{"compound": "PbMg2Se2Te", "space_group": "Immm", "system": "+1.5% uniaxial strain along [001]", "method": "B3PW91", "theoretical bandgap [eV]": 1.4}
{"compound": "Cs2YScSe4", "space_group": "P-3m1", "method": "rSCAN", "theoretical bandgap [eV]": 1.9}
{"compound": "ZnSnBi₂", "space_group": "Pmmn, orthorhombic", "system": "-1% uniaxial strain along [001]", "method": "HSE06", "theoretical bandgap [eV]": 0.0}
{"compound": "In₂Al₃PAs₄", "space_group": "Imm2, orthorhombic", "method": "evGW0@PBEsol", "theoretical bandgap [eV]": 1.8}
{"compound": "C₂ZnN₂Se₂", "space_group": "C2/m, monoclinic", "system": "at 0.5 GPa", "method": "LDA+U", "theoretical bandgap [eV]": 1.0}
{"compound": "PbHgTe₂", "space_group": "C2/m, monoclinic", "system": "-1.6% biaxial strain in the (010) plane", "method": "PBEsol", "theoretical bandgap [eV]": 0.0}
{"compound": "C₃H₅P₃O₈", "space_group": "Cmc2₁, orthorhombic", "method": "LDA", "theoretical bandgap [eV]": 4.6}
{"compound": "Cs₂BaSrTe₂F₂", "space_group": "P4mm, tetragonal", "system": "at 6 GPa", "method": "HSE06", "theoretical bandgap [eV]": 1.8}